DFT results

Q: What does rev-vdW-DF2 give for the elementary step SiHN(C(CH3)(NCH3))(CH3)* → H* + SiN(C(CH3)(NCH3))(CH3)* over Si-terminated RhSi(011) (structure type MnP, b < a < c setting)?
A: The r(Si···H) of the scissile bond in the transition structure is 1.96 angstrom, the magnitude of the imaginary frequency at the transition state in the rigid-slab approximation is 460 cm⁻¹, the net Bader charge of the adsorbate at the transition state is -0.22 e and the ΔE_ZPE‡ for the forward reaction is -0.09 eV.

Q: What does DFT-HSE06 give for wurtzite Ga0.75Sc0.25N with O on 12.5% of the anion sites and compensating vacancies on 4.17% of the cation sites (stress-free, one quasi-random Ga34Sc12N42O6 cell) (remark: not checked against measurements)?
A: The a-axis lattice parameter is 3.288 angstrom and the c-axis lattice parameter is 5.175 angstrom.